First-principles data

## O4 Ti1 W1 (Cmmm), +4.5% uniaxial strain along [100], other dimensions held
PBE results
electronic density of states near the Fermi level (within about 0.2 eV): 0.676 states/eV per atom
E<sub>strained</sub> − E<sub>unstrained</sub>: 35.03 meV per atom
uniaxial stress (+ tensile, − compressive): 21.74 GPa

## S8 Sn1 Ta1 (P422)
PBEsol results
electronic density of states near the Fermi level (within about 0.2 eV): 0.206 states/eV per atom